First-principles data

MnTiTe4 (space group P2/m) by r2SCAN+rVV10 -> sizes of spin moments (with spin-orbit coupling, Mn) 3.66 μB, sizes of spin moments (with spin-orbit coupling, Ti) 0.21 μB, net spin moment (with spin-orbit coupling) 3.34 μB per formula unit
KPuSn2Cl8 (space group P-1) by r2SCAN+rVV10 -> sizes of spin moments (with spin-orbit coupling, Pu) 4.55 μB, net spin moment (with spin-orbit coupling) 4.85 μB per formula unit
NaLiPaSe3 (space group P21/m) by r2SCAN+rVV10 -> sizes of spin moments (with spin-orbit coupling, Pa) 0.85 μB
LiBiCuO3 (space group P-1) by r²SCAN -> sizes of spin moments (with spin-orbit coupling, Cu) 0.55 μB
InTiSnCl6 (space group C2) by r2SCAN+U+rVV10 -> sizes of spin moments (with spin-orbit coupling, Ti) 0.83 μB, net spin moment (with spin-orbit coupling) 1.00 μB per formula unit
Ba2NpO2N2 (space group I4/mmm) by r²SCAN -> sizes of spin moments (with spin-orbit coupling, Np) 1.13 μB
CrSnRuO6 (space group P42nm) by r2SCAN+U -> sizes of spin moments (with spin-orbit coupling, Cr) 2.32 μB, sizes of spin moments (with spin-orbit coupling, Ru) 1.50 μB
GdOsIrSi2 (space group I-4m2) by r²SCAN -> sizes of spin moments (with spin-orbit coupling, Gd) 7.05 μB
Tl3Cd2UTe6 (space group C2/m) by r2SCAN+rVV10 -> sizes of spin moments (with spin-orbit coupling, U) 1.66 μB
KCdUCl6 (space group P-31c) by r2SCAN+U -> sizes of spin moments (with spin-orbit coupling, U) 2.61 μB, net spin moment (with spin-orbit coupling) 2.90 μB per formula unit
In2NpBr8 (space group C2/m) by r2SCAN+rVV10 -> sizes of spin moments (with spin-orbit coupling, Np) 2.81 μB, net spin moment (with spin-orbit coupling) 2.88 μB per formula unit
Hf2FeIr (space group Fm-3m) by r²SCAN -> sizes of spin moments (with spin-orbit coupling, Hf) 0.21 μB, sizes of spin moments (with spin-orbit coupling, Fe) 1.77 μB, sizes of spin moments (with spin-orbit coupling, Ir) 0.15 μB, net spin moment (with spin-orbit coupling) 1.02 μB per formula unit